DFT results

With PBEsol+DMFT, we obtain for V8CrMo3 (space group C2/m, No. 12) a long-time d-shell moment in the paramagnet (maximum over sites) of 0.229 μB, a largest unscreened (instantaneous) d-shell local moment of 1.986 μB and a quasiparticle mass enhancement of 1.256. With LDA (VWN), we obtain for Fe9Al2Pt (space group P-3m1) a density of states within about 0.4 eV of the Fermi energy of 1.070 states/eV per atom, a spin polarization around the Fermi energy of -25.53 % and a largest atomic spin magnetic moment of 2.348 μB. With r²SCAN+SOC, we obtain for Ta3Cr2Mo4 (space group P-3m1) (+0.75% uniaxial strain along [1-100]) a computed VBM–CBM gap of 0.0 eV. Calculations on TiAgGe2 (space group P4/nmm, No. 129) with PBEsol+DMFT yield a long-time d-shell moment in the paramagnet (maximum over sites) of 0.122 μB, a largest unscreened (instantaneous) d-shell local moment of 1.639 μB and a quasiparticle mass enhancement of 1.118. With DFT-r2SCAN, we obtain for Cu3NbSeTe3 (space group R3m) a θD from the mean sound velocity of 221.4 K. Calculations on Cu2Ni3Sn2 (space group Cm, No. 8) with r²SCAN+SOC yield a density of states within about 0.2 eV of the Fermi energy of 0.617 states/eV per atom. With DFT-r2SCAN, we obtain for TiAu4 (space group I4/m, No. 87) (-1% equibiaxial strain in (001)) (remark: doubtful: the average over energy may be far from the value at the Fermi level itself, and can even change the other way) a density of states within about 0.2 eV of the Fermi energy of 0.635 states/eV per atom. With DFT-HSE06, we obtain for MoNi3 (space group P63/mmc, No. 194) a formation enthalpy of 0.2 eV/atom.